First-principles data

* ScBiO2Se (space group Cmcm): PBE (remark: doubtful: it includes the strain energy of another functional's geometry) energy of mixing from Bi2O2Se and Sc2O2Se in the I4/mmm structure 32.78 meV/atom